Simulation summary

Within r2SCAN meta-GGA, a (111̄) slab of monoclinic NiCu₄Al₅ (C2/m) (non-spin-polarized) is found to have a work function Φ of 4.35 eV.